First-principles data

| Crystal | Space group | Case | Functional | Remark | Result | experiment |
|---|---|---|---|---|---|---|
| O5SrTi2 | C2 | - | r2SCAN | - | density 4.47 g/cm³; energy above competing phases 11 meV/atom; cohesive energy 6.57 eV/atom | - |
| B6Ir9Y2 | P6/mmm | - | r2SCAN | - | formation energy -0.66 eV per atom | - |
| pyrite-type F2Mg | - | - | r2SCAN | - | density 3.44 g/cm³; energy above competing phases 57 meV/atom; cohesive energy 4.93 eV/atom | F2Mg (P42/mnm): cohesive energy = 4.91 eV per atom (heats of formation); F2Mg (sellaite, P42/mnm): density = 3.18 g/cm³ |
| ordered Hf0.8Ti0.2N | R-3m | - | Ziman's formula (on r2SCAN's electron-phonon coupling, with PBEsol's spin-orbit correction) | - | rise of the phonon-limited resistivity with temperature at 300 K in r2SCAN, with any correction for spin-orbit coupling 0.405 % per K | - |
| chalcopyrite CdP2Si | - | - | perturbation theory (r2SCAN) | - | electronic permittivity, as AMSET was given it 9.6 | - |
| CaPdSn2 | Cmcm | (021) face | r2SCAN | - | work function 3.22 eV | - |
| ordered Hf0.5Zr0.5N | R-3m | - | r2SCAN | - | plasma energy in r2SCAN 7.88 eV; resistivity at 300 K of a square wire 8 nm wide in r2SCAN 26.7 μΩ cm; phonon-limited resistivity at 77 K by Ziman's formula in r2SCAN 2.25 μΩ cm; Drude lifetime of the electrons at 300 K in r2SCAN 4.2 fs; rise of the phonon-limited resistivity with temperature at 300 K in r2SCAN 0.409 % per K; ratio of the highest to the lowest resistivity by direction in r2SCAN 1.22 | - |
| AsInTe | Pnma | - | rev-vdW-DF2 | - | formation energy -0.14 eV per atom | - |
| B2Co2Gd | I4/mmm | - | r2SCAN | the magnetic order is undecided | largest atomic moment 7.06 μB; magnetisation 1.37 T; size of the spin polarisation at Fermi level 7 %; lead of parallel spins over the best other order 4 meV per magnetic atom | saturation moment per atom = 1.28 μB |
| Al4Ti2Y | I4/mmm | - | r2SCAN | - | volume 18.4 Å³ per atom | - |
| P3SY4 | R-3m | - | r2SCAN+rVV10, from the optical spectrum | - | plasma energy of the free electrons 4.07 eV | - |
| ReV3 | Fm-3m | (331) face | r2SCAN | - | work function 4.38 eV | - |
| Ag2CdGeSeTe3 | Cm | - | HSE06 | - | calculated band gap 0.63 eV | - |
| AgCu6Mo5O24V | P1 | - | r2SCAN+U with independent particles and r2SCAN+U's gap, at long wavelengths | - | long-wave birefringence by independent particles 0.155; long-wave refractive index by independent particles 2.41 | - |
| BCo4Y | P6/mmm | (11-23) face | r2SCAN | - | surface energy 2.24 J/m² | - |
| BaMg10Ag2 | Fmmm | - | anisotropic Eliashberg theory in r2SCAN | - | superconducting temperature by anisotropic Eliashberg theory in r2SCAN, with any correction for spin-orbit coupling 0.1 K | - |